According to r2SCAN+U, LaMoF6 (C2/m, #12) has an electrons per atom (filled shells, La 5d) of 0.8, a band centre from the valence band top (filled shells, La 5d) of -5.11 eV, an electrons per atom (filled shells, La 4f) of 0.2, a band centre from the valence band top (filled shells, La 4f) of -4.23 eV, an electrons per atom (filled shells, Mo 4d) of 3.8 and a band centre from the valence band top (filled shells, Mo 4d) of -2.39 eV.

According to r2SCAN shifted to the HSE06 gap, Na2BeSiSe4 (I-4, #82) has a refractive index at 589 nm (across c) of 2.37 and a refractive index at 589 nm (along c) of 2.30.